PbSe (Cmcm) by r2SCAN+rVV10 => E_exfol 28.9 meV/Å^2, energy of exfoliation 137 meV per atom, ionization potential of the 2D sheet 4.60 eV, electron affinity of an isolated layer 2.95 eV
Ga3LaCaS7 (P2_1), S vacancy (V_{S}), lattice site 2a (0.19 0.0 0.11), growth environment most favourable for its incorporation by r2SCAN with HSE06 band edges (remark: further charges may be stable) => formation energy at the VBM for charge state +2 -1.55 eV, formation energy at the VBM for charge state +1 -0.05 eV, formation energy at the VBM for charge state 0 1.26 eV
maricite-type VMgAgO4, Li-for-Mg substitution (Li_{Mg}) by r2SCAN with HSE06 band edges (remark: further charges may be stable) => ZPL of the conduction-band-to-defect transition (initial charge state 0) 3.05 eV, lattice relaxation energy for electron capture by the 0 charge state 0.70 eV, avg. phonon energy (e⁻ capture at q = 0) 63 meV, S (Huang–Rhys, lower bound) for e⁻ capture at q = 0 11.1, classical electron capture barrier for charge state 0 1.97 eV, PL peak position for radiative electron capture by the 0 charge state 2.35 eV
kesterite SnMgCu2Se4 by r2SCAN => calculated Eg^dir (with SOC) 0.24 eV